formula & symmetry & theory & result & experimental value \\
\hline
cubic Ba1 Cu1 Fe1 H6 & F$\bar{4}$3m & DFT (r2SCAN) & mean atomic volume 11.3 Å³/atom & - \\
tetragonal Br5 Cs3 Mn1 & I4/mcm & r²SCAN+U+rVV10 & calculated density 4.10 g/cc; E$_{hull}$ (compound itself excluded from the hull) 13 meV per atom & density 3.95 g/cm³ (Cs3CoCl5 type, X-ray density, X-ray powder diffraction) \\
tetragonal Eu1 F1 I1 & P4/nmm & r²SCAN+U, with Eu²⁺ and U = 5 eV & bottom of the unoccupied 4f states (r2SCAN+U) 11.5 eV; highest filled 4f level in r2SCAN+U 0.8 eV & - \\
tetragonal Cu1 Fe1 O4 Si1 & I$\bar{4}$ & r²SCAN+U & total magnetic moment per atom 0.71 μB/atom & - \\
rhombohedral Cs1 Ir1 Se2 & R$\bar{3}$m & r²SCAN+rVV10 & calculated density 8.01 g/cc; E$_{hull}$ (compound itself excluded from the hull) 20 meV per atom; atomization energy per atom 4.18 eV/atom & - \\
HfTaTe4 & P2/m & r²SCAN+rVV10 & total magnetic moment per atom 0.00 μB/atom & - \\
CuCdCl4·4H2O & P-1 & hybrid DFT (HSE06) & theoretical smallest direct band-gap energy E$_g$,dir 3.65 eV & - \\
Y3Pd4Si4 & Immm & DFT (r2SCAN) & E$_{form}$ -0.98 eV/atom & - \\
orthorhombic arsenic (As) & Cmce & DFT (PBE) & calculated density 5.01 g/cc; E$_{hull}$ (compound itself excluded from the hull) 16 meV per atom; atomization energy per atom 2.95 eV/atom; DOS at the Fermi level 0.01 per eV per atom & density 5.577 g/cm³ (arsenolamprite, calculated from X-ray cell); As (R-3m): cohesive energy 302.5 kJ/mol, or 3.135 eV per atom (enthalpy of atomisation) \\
trigonal ordered Cs$_{0.8}$K$_{0.2}$Au & P3m1 & DFT (PBE) & theoretical smallest direct band-gap energy E$_g$,dir 1.68 eV & - \\
monoclinic Ga1 P1 Si3 & Cc & hybrid DFT (HSE06) & theoretical smallest direct band-gap energy E$_g$,dir 1.83 eV & - \\
monoclinic tantalum oxytriiodide (TaOI$_3$) & C2/m & DD-r²SCANH with spin-orbit coupling & theoretical VBM–CBM gap 2.10 eV & - \\